Computed values

Formula & Case & Functional & Remark & Cation layer 1 effective coordination number (layers numbered from the surface, mean of top and bottom) & Cation layer 2 effective coordination number (layers numbered from the surface, mean of top and bottom) & Cation layer 3 effective coordination number (layers numbered from the surface, mean of top and bottom) \\
\hline
unsupported (010) nanosheet comprising 6 cationic layers of m-ZrO2 (P21/c) & exchange of one O for 2 F on both faces, 2 per face per 27 Å² cell & r²SCAN+rVV10 & not checked against measurements & 6.5 & 6.7 & 6.7 \\
freestanding (100)-oriented antipolar Pbca HfO2 thin film with a thickness of 6 cation layers & indexing cell 10.0 Å × 5.2 Å × 5.0 Å, HF uptake of 1 per 26 Å² per side & r²SCAN+rVV10 & not checked against measurements & 5.9 & 6.8 & 6.9 \\
a free-standing (100) film of 6 cation layers cut from antipolar orthorhombic (Pbca) Hf0.5Zr0.5O2 & indexed on a 10.0 × 5.2 × 5.1 Å cell, Hf and Zr in alternate planes, with 4 H2O taken up on each face per 27 Å² cell & r²SCAN+rVV10 & not checked against measurements & 6.8 & 6.9 & 6.9 \\